Calculated properties

Compound, Space group, Case, Theory, Remark, Result
Lu3SnC, Pm-3m, -, PBEsol with spin–orbit coupling, -, ħω_p 3.3 eV; rms Fermi velocity 0.47 ×10⁶ m/s; electron–phonon coupling-weighted log-average phonon energy ħω_log 15 meV; Allen–Dynes root-mean-square phonon frequency ω2 26 meV; electron-phonon coupling constant λ times mean square phonon energy 160 meV²; phonon energy ħω where cumulative λ(ω) reaches λ/2 13 meV
Li4Ga3Si3O12Br, P-43n, -, r2SCAN meta-GGA, -, 11 component of the elastic stiffness tensor in Voigt notation 88.0 GPa; 12 component of the elastic stiffness tensor in Voigt notation 44.8 GPa; 44 component of the elastic stiffness tensor in Voigt notation 40.1 GPa
YMgIn, P-62m, holes, r²SCAN with spin–orbit coupling, "The undoped crystal's own electrons and holes change the coefficient by 10 μV/K or more up to 10²⁰ per cm³ at 300 K, up to 10²¹ at 600 K and up to 10²¹ at 900 K, and the second set's often at heavier doping and lower temperature too. Those values, of which some even have their sign reversed, hang on the overlap, and on giving electrons and holes the same relaxation time. r2SCAN can close a real gap. HSE06 gives these bands no gap", Seebeck coefficient at 600 K and a carrier concentration of 1e+18 cm⁻³ -24 uV/K; Seebeck coefficient at 600 K and a carrier concentration of 1e+19 cm⁻³ -24 uV/K; Seebeck coefficient at 600 K and a carrier concentration of 1e+20 cm⁻³ -22 uV/K; Seebeck coefficient at 600 K and a carrier concentration of 1e+21 cm⁻³ 40 uV/K
HfZrC2, P4/mmm, at 300 K, r2SCAN meta-GGA, -, 50% thermal conductivity accumulation frequency 117 cm^-1; 90% thermal conductivity accumulation frequency 253 cm^-1
Ag4MnGe2S7, Cc, -, r2SCAN meta-GGA, -, square root of the per-axis mean-square displacement (MSD) of Ag at 0 K 0.058 Å; square root of the per-axis mean-square displacement (MSD) of Mn at 0 K 0.054 Å; square root of the per-axis mean-square displacement (MSD) of Ge at 0 K 0.043 Å; square root of the per-axis mean-square displacement (MSD) of S at 0 K 0.055 Å
TmPtSb, F-43m, at 600 K, r2SCAN meta-GGA, -, median heat-carrier MFP 15 nm; median heat-carrier speed 1.8 km s⁻¹; median τ of heat-carrying phonons 7.6 ps
octalithium plumbate (Li8PbO6), R-3, -, r2SCAN meta-GGA, -, mean force-constant self-term for Li 84 N/m; mean force-constant self-term for Pb 373 N/m; mean force-constant self-term for O 152 N/m
Ti3Ni4Bi2Sb2, I-42m, electrons, HSE06 with spin–orbit coupling, -, maximum S²σ/τ at 300 K 11 ×10¹⁰ W/(m K² s); maximum S²σ/τ at 600 K 33 ×10¹⁰ W/(m K² s); maximum S²σ/τ at 900 K 58 ×10¹⁰ W/(m K² s)